compound & case & functional & remark & result \\
\hline
stack of MoS2, MoS2 and WS2 (bottom to top) in AbA BcB CaC stacking & anion positions in capital letters, lowest plane first, strained to remove the lattice mismatch & LDA & not checked against measurements & lattice constant a 3.124 Å; potential step ΔV (upper minus lower vacuum) -123.3 mV; out-of-plane 2D polarization (positive upward) -1.092 pC/m \\
a 5-layer stack of WSe2 in AbA CaC AcA CaC AcA stacking & sites lettered from the bottom, anions in capitals & rev-vdW-DF2 & not checked against measurements & lattice constant (fixed at the monolayer value) 3.299 Å; per-interface interlayer cohesive energy 22.95 meV Å⁻²; potential step ΔV (upper minus lower vacuum) 53.2 mV; out-of-plane 2D polarization (positive upward) 0.471 pC/m \\
α-In2Se3/α-In2Se3 bilayer (top layer fourfold side down, bottom layer fourfold side up) undergoing interlayer translation from AcBbA BcCaB to AcBbA CaAbC & biaxial strain ε = +2%, site order: bottom to top, uppercase = anion & LDA & not checked against measurements; a layer's own planes slip at some shifts, so it may keep its form only by symmetry & lattice constant set equal to that of the correspondingly strained monolayer 4.061 Å; change in electrostatic potential difference across the slab (vacuum above minus vacuum below) -0.7 mV; switchable out-of-plane polarization P_2D (half the absolute change in dipole per area) 0.003 pC/m; interlayer shear strength 387 MPa \\
5-layer stack of WS2 in AbA BcB CbC BcB AbA stacking & stacking sequence read from the bottom up, capital letters denote anions & r2SCAN+rVV10 & - & lattice constant (fixed at the monolayer value) 3.173 Å \\